Computed values

Ga3PAsSb (P-4m2), Bi at the As position, substitution level 1/4 by HSE03 => theoretical largest energy gap near the Fermi level 0.674 eV, theoretical E_gap (HOMO-LUMO) 0.674 eV